initially bare β-Si3N4(10-10), then modified (added HF: 0.8 per nm²), recoil ejection of NH from the surface, COM kick to NH along the outward normal, E<sub>recoil</sub> = 9.198 eV, 2 N-Si bonds to slab, group's N at depth 2.06 Å from topmost atom, A<sub>cell</sub> = 1.32 nm², T = 0 K, one run / r2SCAN molecular dynamics / rise of the NH (at 5.15 fs) 0.53 Å / rise of the NH (at 11.48 fs) 1.04 Å / rise of the NH (at 21.35 fs) 1.54 Å / rise of the NH (at 34.05 fs) 2.00 Å / rise of the NH (at 51.27 fs) 2.51 Å / rise of the NH (at 71.26 fs) 3.02 Å